| Crystal | Symmetry | System | observed | Method | Remark | Result |
|---|---|---|---|---|---|---|
| rhombohedral iron palladium (FePd) | R-3m | (10-10) face, 5.5 Å film | - | DFT (PBE) | - | work function 4.5 eV |
| RuIrNiCu | Pmm2 | - | - | DFT (LDA) | doubtful: it includes the strain energy of another functional's geometry | energy of formation 0.1 eV per atom |
| cubic elemental iron (Fe) | Fm-3m | (111) face, 3.9 Å film | Fe (Im-3m): mean surface energy = 2.1 J/m² (generally measured just below the melting point) | DFT (LDA) | doubtful: it includes the strain energy of another functional's geometry | surface energy 3.1 J/m² |
| tetragonal lanthanum titanium trioxide (LaTiO3) | I4/mcm | - | - | DFT (PBEsol) | - | energy of formation -3.3 eV per atom |
| trigonal Mo1 Se3 Te1 W1 | P3m1 | neutral W vacancy defect (v_W), 24-atom cell, from the pure elements | - | PBE+D3(BJ) | - | defect formation energy 4.8 eV |
| 2H-metallic silver(0001) surface | - | 9.6 Å film | Ag (Fm-3m): work function = 4.6 eV | WC | - | work function 4.6 eV |
| rhombohedral elemental antimony(0001) surface | - | 18.4 Å film | Sb (rhombohedral, R-3m): work function = 4.55 eV | DFT (PBEsol) | - | work function 4.3 eV |
| α-tin(II) oxide | - | two-dimensional crystal, 4 layers | SnO (P4/nmm): electron affinity = 3.8 eV (printed film about 4 nm thick, UPS) | r²SCAN+D3(BJ) | - | electron affinity 3.9 eV |
| orthorhombic calcium dichloride | Pnnm | Sb substituting for Ca (Sb_Ca), 12.5% Sb | - | DFT (PBEsol) | - | net spin moment of the cell 1 μB; largest spin moment on one atom 0.365 μB |
| trigonal As1 Ga1 In1 Sb1(11-20) surface | P3m1 | 8.7 Å film | - | PW91 | - | ionization potential 4.8 eV |
| manganese monophosphide (MnP) | - | (100)-oriented film, about 8 Å thick, with Te for the outermost P | - | DFT (LDA) | - | work function 4.6 eV |
| In3Ga2AlN6 | Cm | Pb substituting for In (site 1 of 3), 1 in 9 | - | DFT (r2SCAN) | - | lattice constant a 12.37 Å; lattice constant b 3.348 Å; lattice constant c 8.044 Å; mean distance from the doped site to its 4 nearest neighbours 2.199 Å; change in volume per atom 1.355 % |
| trigonal As1 In6 P2 Sb3 | P31m | - | - | DFT (PBE) | - | density 5.177 g/cm³; mean distance to the nearest neighbour 2.677 Å; lattice constant a 7.738 Å; lattice constant c 7.368 Å; mean distance from P to its 4 nearest neighbours 2.644 Å; mean distance from As to its 4 nearest neighbours 2.738 Å |
| Mo2 S2 Se4 W1 | - | neutral Mo vacancy defect (v_Mo) (next to 6 Se) in a sheet, 27-atom cell | - | DFT (PBE) | - | height between the outermost atoms 3.373 Å; mean outward shift of the defect site's first shell of neighbours -0.024 Å; largest shift of a host atom 0.083 Å |
| orthorhombic O4 Si1 Sn1(100) surface | Pmn21 | 7.5 Å film | - | HSE06+D3(BJ) | doubtful: the cell's symmetry or starting geometry may have kept it from a lower structure | ionization potential 7.7 eV |
| L11 PtCu(11-20) surface | R-3m | 4.1 Å film | - | MEAM (force field) | - | surface energy 1.9 J/m² |
| aluminium nitride (AlN) | - | neutral Al vacancy defect (v_Al), 36-atom cell, N-rich | - | DFT (LDA) | doubtful: it includes the strain energy of another functional's geometry | defect formation energy 6.2 eV |
| orthorhombic Cd3 Mg1 O4(010) surface | Amm2 | 8.6 Å film | - | DFT (LDA) | doubtful: it includes the strain energy of another functional's geometry | surface energy 0.9 J/m² |
| trirutile magnesium antimonate | - | N substituting for O (N_O) (site 1 of 2), 1 in 24 | - | r²SCAN+D3(BJ)-ATM | - | net spin moment of the cell 1 μB; largest spin moment on one atom 0.697 μB |
| monoclinic Ni1 Ru1 Si2(100) surface | P21 | 9.1 Å film | - | DFT (PBEsol) | - | work function 4.6 eV |
| CaAlAs | P3m1 | - | - | vdW-DF-cx | - | density of states within about 0.4 eV of the Fermi level 0.108 states/eV per atom |
| TiW2NbO8 | Pmmm | - | - | DFT (PBEsol) | - | energy of formation -2.4 eV per atom |
| monoclinic Ge3 Si13 | Cm | neutral H at an interstitial site (H_i), 32-atom cell, Ge-rich | - | DFT (PBEsol) | - | defect formation energy 1.3 eV |
| monoclinic Al2 As2 Ga3 Sb3 | Cm | neutral antisite Ga on the Al sublattice (Ga_Al), 30-atom cell | - | DFT (PBE) | - | calculated widest gap near the Fermi level 0.256 eV; calculated gap between filled and empty levels 0.256 eV |
| triclinic Li6 S5 Sb2 Se1 | P1 | - | - | PET-OMat-S (machine-learned potential) | - | shear modulus (Hill average) 17.95 GPa; Young's modulus (Hill average) 41.24 GPa; highest zone-centre vibration of the computed cell 364.8 cm⁻¹; energy of mixing from Li3SbS3 and Li3SbSe3 in the R-3 structure 2.190 meV/atom; Poisson's ratio (Hill average) 0.149; longitudinal speed of sound in a polycrystal 3.852 km/s |
| cubic scandium (Sc) | Fm-3m | substitutional Ag dopant (Ag_Sc), 1 in 27 | - | DFT (PBE) | doubtful: it includes the strain energy of another functional's geometry | substitution energy -0.1 eV |
| tetragonal Al5 Ta1 Ti2 | P4/mmm | neutral Al vacancy defect (v_Al) (next to 8 Al and 4 Ti), 32-atom cell | - | DFT (PBE) | - | density of states within about 0.4 eV of the Fermi level 0.593 states/eV per atom |
| delta′-NbN | P63/mmc | - | NbN (phase not stated): formation enthalpy = -235.9 kJ/mol (298 K) | DFT (PBE) | - | energy of formation -1.1 eV per atom |
| triclinic O6 Si1 Sn1 Ti1 | P1 | - | - | DFT (PBE) | doubtful: it includes the strain energy of another functional's geometry | energy of mixing from TiSi2O6 and TiSn2O6 in the C2 structure 59.03 meV/atom |
| monoclinic As4 Ga1 In5 P1 Sb1 | Pm | - | - | MACE-MPA-0 (machine-learned potential) | - | energy of formation -0.2 eV per atom |
| rhombohedral Al1 Ga2 O6 Sc1 | R3 | Si substituting for Ga (Si_Ga) (site 2 of 2), 1 in 8 | - | optB88-vdW | doubtful: it includes the strain energy of another functional's geometry | substitution energy 0.3 eV |
| tetragonal As2 Mg2 P4 Zn1 | P-42m | - | - | DFT (PBE) | - | energy of formation -0.1 eV per atom |